First-principles data

We ran scalar-relativistic r2SCAN on a two-atom system of uncharged Li and Hf in free space (lowest state found, referenced to the free atoms) (remark: not checked against measurements) and found that its interaction energy at a separation of 0.125 Å is 9118.2 eV, its interaction energy at a separation of 0.15 Å is 6518.9 eV, its interaction energy at a separation of 0.2 Å is 3609.1 eV, its interaction energy at a separation of 0.25 Å is 2180.5 eV, its interaction energy at a separation of 0.3 Å is 1415.8 eV and its interaction energy at a separation of 0.35 Å is 966.2 eV. When the Ni_Al defect in w-AlN (1×10^20 uncharged defects per cm³, each with 3 unpaired electrons) is calculated with HSE06 (partly with r2SCAN force constants) + T-matrix and Boltzmann transport (remark: the same calculation in r2SCAN missed its lab check; leaves out scattering by the defect's spin or reorientation), the average phonon-defect scattering rate at 2 THz due to force-constant changes only is 0.052 ns⁻¹, the average phonon-defect scattering rate at 3 THz due to force-constant changes only is 0.25 ns⁻¹, the average phonon-defect scattering rate at 4 THz due to force-constant changes only is 0.75 ns⁻¹, the average phonon-defect scattering rate at 6 THz due to force-constant changes only is 4.7 ns⁻¹, the average phonon-defect scattering rate at 8 THz due to force-constant changes only is 26 ns⁻¹ and the average phonon-defect scattering rate at 12 THz due to force-constant changes only is 24 ns⁻¹. We ran r2SCAN + T-matrix and Boltzmann transport on the Ge_C defect in 4H-SiC (hexagonal C position in the 4H lattice, charge q = +2, 2 unpaired e⁻, free-carrier scattering omitted, defects at 1E20/cm3, directional avg.) (remark: this method missed its lab check on dopants that give free carriers; the defect's scattering is probably a little low; leaves out scattering by the defect's spin or reorientation; rough, as its electronic state depends on the k-points; the force constants are rough; sensitive to a small gap between the defect's levels) and found that its κ_L (300 K, boundary MFP 20 nm) is 21.5 W m⁻¹ K⁻¹, its κ_L (300 K, boundary MFP 100 nm) is 39.6 W m⁻¹ K⁻¹ and its κ_L (300 K, boundary MFP 1000 nm) is 61.6 W m⁻¹ K⁻¹. We ran r2SCAN on monoclinic ZrO₂ (P21/c) alloyed with Lu and Nb at 12.5% and 12.5% of the metal sites, respectively (fully relaxed, single Zr₂₄Lu₄Nb₄O₆₄ SQS) (remark: not checked against measurements) and found that its pseudocubic short-axis length is 5.149 angstrom, its pseudocubic lattice parameter b_pc, with a_pc ≤ b_pc ≤ c_pc is 5.223 angstrom and its largest pseudocubic lattice parameter is 5.331 angstrom. When an O atom (bonded to 2 Si at 1.62 to 1.63 Å with an angle of 145°; 2.6 Å from the defect's centre; 1.5 Å into the amorphous SiO2 from the interface) at an O vacancy with added F (charge +1; 1.8 Å into the amorphous SiO2 from the interface) in a stack of SiO₂-capped Si₀.₇₅Ge₀.₂₅(001) pseudomorphically strained to silicon is calculated with r2SCAN ΔSCF on HSE06 geometries (remark: atoms' shifts narrowly missed their lab check; one small model of the interface; the alloy is an ordered stand-in), the O 1s binding energy shift relative to the average inside the defect-free amorphous SiO₂ is 0.10 eV. When an In atom (bonded to 5 O; 3.79 Å from the defect) at interstitial H (charge +1; as a hydroxyl; nearest metals In at 2.5 Å, In at 2.6 Å, Zn at 2.7 Å, In at 2.8 Å and Zn at 2.8 Å) in amorphous In-Ga-Zn oxide (In:Ga:Zn = 1:1:2) is calculated with HSE06 on r2SCAN geometries (remark: such values missed their lab check, which had only other elements; a learned potential made the glass), the C_Q(¹¹⁵In) is 108 MHz. We ran r2SCAN on an O atom (bonded to 2 In and 1 Zn; to 2 In and 2 Zn without the defect; 2.44 Å from the defect) at an O vacancy holding two H (charge +2; as one H on metal and a hydroxyl; the missing O was bonded to 2 In and 2 Zn; nearest metals Zn at 1.8 Å, Zn at 2.3 Å, In at 2.5 Å, In at 2.6 Å and Zn at 2.8 Å) in amorphous In-Zn mixed oxide with a molar In-to-Zn ratio of 1:3 (remark: not checked against measurements; a learned potential made the glass; without the cell's charged background, about 0.2 eV higher per unit of positive charge; with the core hole its sign may differ) and found that its initial-state ΔBE(O 1s) vs. the O mean in the defect-free film is -0.09 eV and its change in the atom's initial-state O 1s binding energy on introducing the defect is -0.18 eV. When the Cl_O defect in sapphire (Al₂O₃) (most stable configuration of each charge state) is calculated with HSE06 (remark: not checked against measurements), the algebraically smallest eigenvalue of P_ij, the elastic dipole tensor, in the +1 charge state with E_F at the valence-band edge (positive if the crystal expands) is 10.7 eV, the P_2 (principal elastic dipole components ordered P_1 ≤ P_2 ≤ P_3, positive = expansive), q = +1, E_F = E_VBM is 15.8 eV and the largest elastic dipole eigenvalue at charge +1, Fermi energy at the valence-band maximum (positive if the lattice expands) is 28.3 eV. We ran r2SCAN on a Ga atom (bonded to 4 O; 2.65 Å from the defect) at an O vacancy (charge +2; the missing O was bonded to 2 Ga and 1 Zn; nearest metals Zn at 1.9 Å, Ga at 2.1 Å, Ga at 2.7 Å, In at 3.6 Å and Ga at 3.8 Å) in InGaZnO₄ in the amorphous phase (remark: such values missed their lab check; a learned potential made the glass; includes a lasting rearrangement of the glass) and found that its NQCC C_Q for Ga-71 is 24.9 MHz and its η_Q is 0.76. When Se_S in free-standing monolayer 1T-SnS₂ is calculated with HSE06 (remark: the defect holds the carrier little better than the perfect sheet does; one charge is never the lowest in HSE06 (negative U); such values missed their lab check), the (0/+1) donor level above the valence band is -0.12 eV, the donor ionization energy (0/+1) is 2.64 eV and the vacuum-aligned ε(+1/0) is -7.56 eV. We ran rev-vdW-DF2 on the sublimation reaction 1/4 Nb₄Cl₁₆F₄(s) = NbCl₄F(g) (molecular crystal, SG P-1, 1 f.u./primitive cell) (remark: this method missed its lab check on differences between like compounds; probably too high, as the crystal has no thermal expansion or disorder) and found that its entropy of sublimation at 298 K and 1 bar is 192 J/(mol K). We ran scalar-relativistic PBE0 on a two-atom system of uncharged Sr and Lu in free space (classical trajectories on the repulsive branch of the lowest potential curve found, at the stated c.m. energy) (remark: not checked against measurements) and found that its diffusion cross-section Q⁽¹⁾ at E = 100 eV is 5.11 Å², its diffusion cross-section Q⁽¹⁾ at E = 300 eV is 3.21 Å², its diffusion cross-section Q⁽¹⁾ at E = 1000 eV is 1.80 Å² and its diffusion cross-section Q⁽¹⁾ at E = 3000 eV is 1.00 Å². We ran r2SCAN + spin-orbit coupling + Boltzmann transport with a constant mean free path on hexagonal Ti₃Rh₂In₃ (P-62m) (r2SCAN-optimized geometry) (remark: not checked against measurements) and found that its transverse orbital magnetoresistance Δρ/ρ at Bλ = 100 T nm (averaged over three axes) is 2.3 %, its transverse orbital magnetoresistance Δρ/ρ at Bλ = 1000 T nm (averaged over three axes) is 69 %, its relative resistivity change from orbital motion in a longitudinal magnetic field, averaged over three axes at Bℓ = 100 T nm is 0.72 % and its relative resistivity change from orbital motion in a longitudinal magnetic field, averaged over three axes at Bℓ = 1000 T nm is 11 %. When ligand dissociation on Al/Ni-terminated NiAl(110) (*Al(N(CH₃)₂)(Cp) → *Al(Cp) + *N(CH₃)₂) is calculated with RPBE//rev-vdW-DF2, the transition-state energy relative to the adsorbed reactant is 0.59 eV. When the reaction O-Ru(EtCp)* + O3 → O-Ru(EtCpO3)* (oxidant's insertion; following O-H* + Ru(EtCp)(dmpd) → O-Ru(EtCp)* + Hdmpd; the grafted Ru is bonded to one O and one OH of the surface; dmpd = 2,4-dimethylpentadienyl) on α-cristobalite SiO2(101) with 4.9 single silanols per nm² (1.63 nm² cell) is calculated with r2SCAN+rVV10, the d(C–O) in the product (shorter of the two new bonds) is 1.44 angstrom and the C–O bond distance in the final state (FS) for the longer of the two new bonds is 1.45 angstrom. When the reaction WF6 → WF5* + F* on bare TiN(100) (1.16 nm² cell) is calculated with r2SCAN+rVV10 (remark: not checked against measurements; the path was followed in a higher electronic state), the energy of the adsorbed products relative to the separated reactants is -4.99 eV.